DFT results

DFT (r2SCAN) gives CrMoW in P4̄m2 an enthalpy of formation of 0.42 eV per atom.
hybrid DFT (HSE06) gives MgLa2FeO6 in R-3 (remark: doubtful: it includes the strain energy of another functional's geometry) an enthalpy of formation of -2.81 eV per atom.
DFT-PBEsol predicts that Ag₂AsKO₄ in I222 has an enthalpy of formation of -1.03 eV per atom.
vdW-DF2 gives ZrRuCoGa in F-43m (remark: doubtful: it includes the strain energy of another functional's geometry) an enthalpy of formation of -0.30 eV per atom.
DFT (r2SCAN) gives BaMoO₈V₂ in P3̄m1 an enthalpy of formation of -2.67 eV per atom.
hybrid DFT (HSE06) gives Nb10Sn7 in P-31m an enthalpy of formation of -0.17 eV per atom.
rev-vdW-DF2 gives aurous cyanide in P6mm an enthalpy of formation of 0.36 eV per atom.
r2SCAN+D4 gives S₂Sb₂Te in I4/mmm an enthalpy of formation of -0.06 eV per atom.
hybrid DFT (HSE06) predicts that HfVS3Te in P3m1 (remark: doubtful: it includes the strain energy of another functional's geometry) has an enthalpy of formation of -1.28 eV per atom.
WC gives AgAuCu₂ in I4̄m2 an enthalpy of formation of 0.04 eV per atom.
SOGGA gives ReS₂Se₄Ti₂ in P3m1 (remark: doubtful: it includes the strain energy of another functional's geometry) an enthalpy of formation of -0.75 eV per atom.
DFT-PBEsol gives Cu₂V in Immm an enthalpy of formation of 0.12 eV per atom.
DFT (LDA) predicts that GeS₄Te in P2/m (remark: doubtful: it includes the strain energy of another functional's geometry) has an enthalpy of formation of -0.18 eV per atom.
DFT-PBEsol gives CuGaSe₄Si in Aem2 an enthalpy of formation of -0.40 eV per atom.
DFT-PBEsol gives C₂MnMo₃Sn₂ in P3m1 an enthalpy of formation of -0.06 eV per atom.
hybrid DFT (HSE06) predicts that Ag₂Al₂Y in I4/mmm has an enthalpy of formation of -0.32 eV per atom.
MACE-MPA-0 (machine-learned potential) predicts that Si5Se6 in C2/m has an enthalpy of formation of -0.05 eV per atom.
DFT-PBEsol predicts that Al5CoPd3Pt in Pmm2 has an enthalpy of formation of -0.84 eV per atom.
MACE-MPA-0 (machine-learned potential) gives distrontium diborate in Immm an enthalpy of formation of -2.91 eV per atom.
TPSS predicts that tungstic oxide in P4/nmm has an enthalpy of formation of -2.07 eV per atom. In the lab, WO3 (P21/c) shows a formation enthalpy of -201.45 kcal/mol (298 K, yellow form).
DFT (r2SCAN) gives Fe₂MnNi₅ in Pmmm (remark: doubtful: it includes the strain energy of another functional's geometry) an enthalpy of formation of -0.11 eV per atom.
DFT-PBEsol predicts that ordered Cs₀.₅Rb₀.₅AgS₀.₅Se₀.₅ in Amm2 has an enthalpy of formation of -0.65 eV per atom.
DFT-PBEsol predicts that Co₂Mg₂Si in P4/mbm has an enthalpy of formation of -0.24 eV per atom.
vdW-DF-C09 predicts that Ba2SrNb3O9 in Cmmm has an enthalpy of formation of -3.21 eV per atom.